Simulation summary

We ran TM on LuNbCo₄ (#216) and found that its mean atomic volume is 13.0 A^3/atom.
We ran r²SCAN+D3(BJ) on C₁₀H₁₂N₂ (#9) (at 0.5 GPa) (remark: without LO-TO splitting) and found that its highest Γ-point phonon frequency is 3192 1/cm.
When BaLi4As2 (R-3m) is calculated with GGA-PBEsol, the orientationally averaged effective hole mass (harmonic average) is 0.361 m₀.
We ran GGA-PBEsol on Mg₃Pd₄Hg₂ (#164) and found that its E_f is -0.49 eV atom⁻¹.
When ordered Sc₄CNSe₁.₅S₀.₅ (#12) (-1.5% biaxial strain in the (001) plane) is calculated with r²SCAN, the distance from N to its farthest first-shell neighbor is 2.334 Å and the lattice strain perpendicular to the (001) planes is 0.808 %.
We ran GGA-PBEsol on BaLaPd₂As₂ (#164) and found that its density of states within about 0.2 eV of the Fermi energy is 0.288 states/eV per atom.
We ran r²SCAN on Fe₂CoNi₅ (#47) and found that its magnetization M is 1.40 Bohr magnetons per atom.
We ran GGA-PBEsol on Fe₃Co₃Pt₂ (#25) and found that its mass density is 12.39 g/cm3, its mean nearest-neighbor separation is 2.367 Å, its a is 4.607 Å, its unit-cell edge length b is 4.631 Å, its length of lattice vector c is 4.612 Å and its average Fe-site bond length (14 nearest neighbors) is 2.683 Å.
When La₃Cu₄Al₄ (#217) is calculated with SevenNet-l3i5 (machine-learned potential), the E_f is -0.35 eV atom⁻¹.
We ran PET-OMat-S (machine-learned potential) on MgCs₂SiTeSe₃ (#8) and found that its lowest q = 0 optical phonon frequency ν_opt (minus sign if imaginary) is 22.38 1/cm.
When Au₂PdAg (#225) is calculated with RPA@PBEsol (remark: doubtful: it includes the strain energy of another functional's geometry), the E_f is -0.06 eV atom⁻¹.
We ran r²SCAN on Sc2Pd4ZnIn (R-3m) and found that its mean atomic volume is 16.7 A^3/atom.
When Rh₅Pt (#123) is calculated with HSE, the theoretical bandgap is 0.00 eV.
We ran rMS-RPBEl on magnesium orthosilicate (Mg₂SiO₄) (#164) (-0.8% biaxial strain in the (0001) plane) and found that its m_e* is 0.41 m₀.
When IrCoCu₂Al₆ (#164) (P-3m1 order with 0% unlike pairs) is calculated with MACE-MPA-0 (machine-learned potential), the mean atomic volume is 14.8 A^3/atom.
When Cd₅Mg₂Se₇ (#160) is calculated with AM05, the orientationally averaged effective hole mass (harmonic average) is 0.314 m₀.
We ran SevenNet-0 (machine-learned potential) on ordered Zn₀.₂₅Hg₀.₇₅S₀.₂₅Te₀.₇₅ (#160) and found that its K_0 is 37 GPa.
We ran MACE-MPA-0 (machine-learned potential) on SrHg₃Ga (#107) and found that its mean atomic volume is 27.0 A^3/atom.
We ran mBEEF on Li₂AgAsSeS₃ (#8) (remark: doubtful: it includes the strain energy of another functional's geometry) and found that its E_f is -0.68 eV atom⁻¹.
When HfSnTe₄ (#164) (at 8 GPa) is calculated with r²SCAN+rVV10, the density of states within about 0.4 eV of the Fermi energy is 0.334 states/eV per atom.
We ran OFR2 on Ba₄CuAgAu₂O₈ (#139) (at 10 GPa) (remark: doubtful: the average over energy may be far from the value at the Fermi level itself, and can even change the other way) and found that its density of states within about 0.4 eV of the Fermi energy is 0.569 states/eV per atom.
When LaMg5Ga2 (Immm) is calculated with r²SCAN, the a is 4.355 Å, the unit-cell edge length b is 8.171 Å, the length of lattice vector c is 10.31 Å, the mass density is 3.620 g/cm3 and the mean nearest-neighbor separation is 2.784 Å.
We ran GW (G0W0@PBEsol) on CuGa4AlTe8 (P-42m) and found that its theoretical E_g^dir is 0.688 eV.
When Cr₂ZrTi₂CO₄ (#44) (on the lattice of Cr2ZrTi2CN4) is calculated with MS-PBEl (remark: doubtful), the magnetization M is 0.59 Bohr magnetons per atom.
We ran HSE on PbBF₅ (#31) and found that its theoretical bandgap is 6.84 eV.
We ran MACE-MPA-0 (machine-learned potential) on Mo4NbN4 (I4/m) and found that its elastic tensor component C44 is 38.87 GPa, its Poisson's ratio (Voigt–Reuss–Hill average) is 0.381, its aggregate compressional wave velocity V_P is 6.831 km/s, its transverse wave speed c_T in a polycrystalline solid is 2.991 km/s and its Debye characteristic temperature from elastic data is 451.2 K.
When Co₅AlCu (#107) (+1.6% biaxial strain in the (001) plane, other dimensions held) is calculated with HSE (remark: doubtful: the cells may be in different spin or electronic states, so their differences needn't come from the stated change), the magnetization M is 1.29 Bohr magnetons per atom.
When W₃S₂Se₂Te₂ (#156) (-2% biaxial strain in the (0001) plane) is calculated with HSE06+D3(BJ), the theoretical E_g^dir is 0.979 eV, the energy relative to the unstrained structure is 14.21 meV per atom and the mean biaxial stress (tension positive) is -5.814 GPa.
When CrFe₃Te₄ (#215) is calculated with r²SCAN, the density of states within about 0.2 eV of the Fermi energy is 1.002 states/eV per atom, the spin polarization near E_F is -13.64 % and the maximum spin magnetic moment on a single atom is 3.154 Bohr magnetons.
We ran PET-MAD-S 1.6 (machine-learned potential) on AgCuAl2S4 (I-42m) (at 10 GPa) and found that its mean atomic volume is 17.8 A^3/atom.
When Sc₂Cu₂Al₂InSn (#65) is calculated with HSE, the mean atomic volume is 18.1 A^3/atom.
When CoRu₂Pd₃ (#155) is calculated with r²SCAN, the theoretical bandgap is 0.00 eV.